First-principles data

With r2SCAN, contact part, we obtain for Fe3Al2Si4 in Cmcm (element: Fe) a Fermi-contact part of the iron hyperfine field (HFF) of 0.00 T.